| Compound | Space group | Case | Theory | Remark | Result |
|---|---|---|---|---|---|
| cobalt disilicide | Fm3̄m, cubic | (111) cleavage through a layer of substitutional Mn on Co sites, fluorite-type structure, 2.05 Mn per nm² (1 per 4 primitive surface cells), charge-neutral cell, cleaved between atomic planes 1.53 Å apart, Si-terminated on both sides | r2SCAN+rVV10 on r2SCAN geometries | not checked against measurements | change in relaxed cleavage energy per manganese atom (energy of segregation from the crystal to the cleaved surface, negative means embrittlement) -0.39 eV; relative change in relaxed cleavage energy compared with the pristine crystal -3.3 %; Griffith work of fracture after relaxation (both fracture surfaces together) 3.71 J m-2 |
| Rh | Fm-3m | cleavage through a sheet of Mn on Rh sites in the (111) plane, 4.0 Mn per nm² or 1 per 4 primitive cells of the plane, neutral cell, cut between atomic planes 2.19 Å apart | r²SCAN | this method missed its lab check; r2SCAN probably overstates the clean faces' magnetism | change in relaxed cleavage energy per manganese atom (energy of segregation from the crystal to the cleaved surface, negative means embrittlement) -0.19 eV; relative change in relaxed cleavage energy compared with the pristine crystal -2.6 % |